DFT results

When the MgK2H4 (001) surface (I4/mmm, no. 139) (13.4 Å thick film) is calculated with PBEsol, the ionization energy is 3.64 eV. When Ti4SiC2 (Cmcm) is calculated with r²SCAN, the ΔHf is -0.92 eV per atom.